Calculated properties

(22-1)-oriented BaBeS2 surface [C2/c, monoclinic]
functional: r2SCAN+rVV10
specific surface energy: 0.52 J/m^2

(100)-oriented rock salt ThN surface [Fm-3m, cubic]
functional: DFT-r2SCAN
specific surface energy: 1.25 J/m^2

La2Cu3As3 [P6322], (10-11) surface
functional: DFT-r2SCAN
specific surface energy: 0.74 J/m^2

(10-17)-oriented AcThN2 surface [R-3m, rhombohedral]
functional: DFT-PBE
specific surface energy: 0.90 J/m^2